When substitutional O on the N site near the interface of Si3N4 on the polar faces of Al0.25Ga0.75N (4.1 Å into the Al0.25Ga0.75N from interface 1, the metal face, (0001), of Al0.25Ga0.75N against Si3N4) is calculated with r2SCAN meta-GGA (remark: one site in one model; shallow levels aren't counted), the stable charge across the gap of Al0.25Ga0.75N is 1 e.